Simulation summary

r2SCAN run on Rb3NbSeTe3 (space group R3m), V_Nb (q = 0), 32-atom host supercell finished: net spin moment of the cell = 0.999 μB, largest spin moment on one atom = 0.128 μB
rev-vdW-DF2 run on LaYRu4 (space group F-43m) finished: density of states within about 0.4 eV of the Fermi level = 1.388 states/eV per atom
HSE06 run on Hf2TaRu (space group P4/mmm), (110) face, d_slab = 11.3 Å finished: calculated band gap = 0.00 eV
HSE06 run on MnIn2GeO6 (space group R3), V_In (q = 0) (site 2 of 2), 40-atom host supercell finished: calculated widest gap near the Fermi level = 2.286 eV, calculated gap between filled and empty levels = 2.286 eV, net spin moment of the cell = 17 μB, largest spin moment on one atom = 4.372 μB
HSE06 run on Ag3NO3Se (space group R3c), Ca substituting for Ag, 1 in 12 finished: calculated widest gap near the Fermi level = 1.323 eV, calculated gap between filled and empty levels = 0.000 eV
HSE06 run on La3Pt4Ge2 (space group C2/m), (010) face, d_slab = 6.5 Å finished: density of states within about 0.2 eV of the Fermi level = 0.640 states/eV per atom
PBEsol run on Co5InAl4 (space group P4/mmm), (101) face, d_slab = 5.6 Å finished: density of states within about 0.2 eV of the Fermi level = 0.926 states/eV per atom, spin polarisation near the Fermi level = -42.41 %, largest spin moment on one atom = 1.458 μB
PBEsol run on Mg4In3 (space group Immm), (110) surface, 7.8 Å film finished: work function = 3.91 eV